DFT results

isolated slab with 8 metal-atom layers built from bulk P42/nmc HfO2 in the (110) orientation, indexing cell: 3.6 × 3.6 × 5.2 Å, surface substitution: O → 2 F, count on each face: 2 per 26 Å² cell by HSE06 on r2SCAN+rVV10 geometries (remark: this method missed its lab check; it may have no barrier to the lower form; only metastable; the k-mesh can miss a band edge) -> E_vac − E_VBM(bulk) on the side with the higher vacuum level 8.97 eV, bulk-based ionization potential (IP) of the surface with lower E_vac 8.94 eV
monoclinic InGaZnO4 (space group P2/m, #10), N_O defect, ordered cations, at the O site with nearest neighbours 2 Ga + 2 Zn (d_avg = 2.03 Å), spin moment 1 μB in the 0 charge state and 0 μB in the -1 charge state by r²SCAN (remark: such barriers missed their lab check, and real ones can be far lower) -> classical e⁻ capture barrier (CCD curve crossing, q_initial = 0) 0.06 eV, non-radiative electron-capture barrier by Marcus theory, starting from charge state 0 0.04 eV, classical thermal barrier for hole capture from the 1D configuration-coordinate model, starting charge state -1 0.13 eV, Marcus barrier for hole capture in charge state -1 0.05 eV